Task: estimate the r2SCAN+rVV10 result for Al$_{2}$GaBaLiN$_{4}$ (P4$_{2}$/m, tetragonal).
Answer: heat of formation -1.12 eV per atom

Task: estimate the r2SCAN result for Pt$_{5}$K (P6/mmm, hexagonal).
Answer: rigidity modulus 72 GPa and Young's modulus 187 GPa

Q: What does r2SCAN give for the (01-12) surface of Zr$_{3}$N$_{2}$ (R-3c, rhombohedral)?
A: The surface energy γ is 2.00 J m-2.

Q: What does r2SCAN+U give for ZrPt$_{2}$Ce$_{8}$O$_{20}$ (P1, triclinic)?
A: The atomic volume is 13.2 Å³/atom.

Task: estimate the HSE06 result for PdK$_{2}$Te$_{2}$ (Immm, orthorhombic).
Answer: theoretical minimum vertical gap between the valence and conduction bands 1.93 eV and theoretical SOC-corrected band gap 0.78 eV

Q: What does r2SCAN give for the (10-12) surface of Ta$_{2}$LuB$_{6}$ (R-3m, rhombohedral)?
A: The surface energy γ is 2.49 J m-2.

Q: What does HSE06 give for GaAsSe (P3m1, trigonal)?
A: The theoretical energy band gap is 1.39 eV.

Task: estimate the r2SCAN result for SnSr$_{23}$Si$_{8}$O$_{40}$ (P4, tetragonal).
Answer: magnetization M 0.00 Bohr magnetons per atom

Task: estimate the r2SCAN+rVV10 result for the (001) surface of Ir2As2TeSe (P21).
Answer: ionization energy 5.22 eV

Q: What does a search for surface states (r2SCAN+rVV10) give for MgZn2BeTe4 (I-4)?
A: The semilocal-DFT surface bandgap is 2.36 eV.

Q: What does r2SCAN+rVV10 give for the (0001) surface of Pt$_{3}$ScBa (P-3m1, trigonal)?
A: The WF is 2.35 eV.

Task: estimate the r2SCAN+rVV10 result for FeMgLaSrO$_{6}$ (P2$_{1}$/m, monoclinic).
Answer: atomic volume 11.3 Å³/atom

Experiment gives MgS (Fm-3m) a cohesive energy of 739 kJ/mol (heats of formation). Experiment gives MgS (cubic, Fm-3m) a density of 2.68 g/cm³ (theoretical density).
Q: What does r2SCAN give for MgS (P4)?
A: The D$_{calc}$ is 2.59 g cm⁻³, the energy relative to the most stable decomposition products is 32 meV/atom and the cohesive energy is 3.98 eV per atom.

Q: What does r2SCAN give for the (100) surface of Al$_{4}$Zn$_{4}$Mg$_{3}$Cu$_{5}$LiSe$_{16}$ (P1, triclinic) (remark: may be polar)?
A: The surface energy γ is 0.48 J m-2.

Q: What does an optimally tuned hybrid (PBE-based) give for CuIn3Se5 (P1)?
A: The short-range HFX fraction α$_{SR}$ (tuned) is 29.5 % and the WF spread Ω for the orbital used to tune the hybrid is 2.64 Å².

Q: What does r2SCAN give for Au$_{6}$Ti$_{4}$N$_{3}$ (R-3m, rhombohedral)?
A: The D$_{calc}$ is 13.08 g cm⁻³, the energy relative to the most stable decomposition products is 23 meV/atom, the cohesive energy is 5.12 eV per atom and the electronic density of states at the Fermi level N(E$_{F}$) is 0.38 per eV per atom.

Task: estimate the r2SCAN+rVV10 result for ordered AlAs$_{0.2}$P$_{0.8}$ (Cmc2$_{1}$, orthorhombic).
Answer: magnetization M 0.00 Bohr magnetons per atom

Task: estimate the HSEsol result for PtPdCd$_{2}$Sm$_{4}$O$_{12}$ (P-1, triclinic) (remark: 4f moments left out).
Answer: magnetization M 0.00 Bohr magnetons per atom

Task: estimate the HSE06+D3 result for Cu$_{2}$AgAsS$_{4}$ (I-42m, tetragonal).
Answer: atomic volume 18.8 Å³/atom

Task: estimate the r2SCAN result for MoGeSi (Pnma, orthorhombic).
Answer: atomic volume 14.9 Å³/atom

Q: What does r2SCAN give for ZrP$_{2}$ (Pnma, orthorhombic)?
A: The bulk modulus is 131 GPa.

Task: estimate the r2SCAN+rVV10 result for the (101) surface of tetragonal SiS$_{2}$.
Answer: surface energy γ 0.89 J m-2

Task: estimate the r2SCAN result for TiNbAl2 (Cmmm).
Answer: mean E$_{vac}$ for a set of vacancies 2.11 eV

Task: estimate the r2SCANh result for ordered Hf$_{7.5}$Ti$_{3.5}$W$_{0.5}$Mo$_{0.5}$O$_{24}$ (Cmm2, orthorhombic).
Answer: theoretical energy band gap 1.70 eV